Simulation summary

compound  case  functional  remark  result
Mn substituting for Si at the coincidence interface of C54 TiSi2(001) with Si-terminated 3C-SiC(111)  one solute atom per 0.59 nm², matched at 3:7 surface cells, rotated by 10.7°, SiC strained by 1.6% and 1%, with a the shortest axis and c the longest  r2SCAN meta-GGA  not checked against measurements; an idealized interface, with no sites tried inside the SiC  free-surface segregation energy from a substitutional site in bulk TiSi₂ (negative if bound), solute on the TiSi₂ fracture surface -1.85 eV
Ti substituting for Si at the coincidence interface of C54 TiSi2(001) with Ti-terminated TiN(111)  one antisite atom per 1.38 nm², matched at 7:19 surface cells, rotated by 4.2°, TiN strained by -3.1% and -3.6%, with a the shortest axis and c the longest  r2SCAN meta-GGA  not checked against measurements; an idealized interface, with no sites tried inside the TiN; a lower, rearranged form isn't counted; may not be fully relaxed; the host has moments that may be an artifact; the interface was relaxed in a higher electronic state; the conductor would break within itself first  free-surface segregation energy from a substitutional site in bulk TiSi2 (negative if bound) (antisite atom on the TiN fracture surface) 0.10 eV
As substituting for Si at the coincidence interface of C54 TiSi2(001) with Ru(0001)  one solute atom per 0.79 nm², matched at 1:3 surface cells, rotated by 29.9°, Ru strained by 2% and 1.4%, with a the shortest axis and c the longest  r2SCAN meta-GGA  not checked against measurements; an idealized interface, with no sites tried inside the Ru; the conductor would break within itself first  free-surface segregation energy from a substitutional site in bulk TiSi₂ (negative if bound), solute on the TiSi₂ fracture surface -0.73 eV